Simulation summary

| crystal | case | method | remark | segregation energy referenced to an interstitial site in bulk CoSi₂ (negative values favor segregation) [eV] |
|---|---|---|---|---|
| interstitial O at the coincidence interface of Si-terminated CoSi2(111) with N-terminated wurtzite AlN(000-1) | most stable interstitial site that displaces no host atom, one solute atom per 1.10 nm², matched at 9:13 surface cells, rotated by 13.9°, AlN strained by 0.7% and 0.7% | DFT-r2SCAN | not checked against measurements; an idealized interface, with no sites tried inside the AlN; a lower, rearranged form isn't counted; may not be fully relaxed | -2.17 |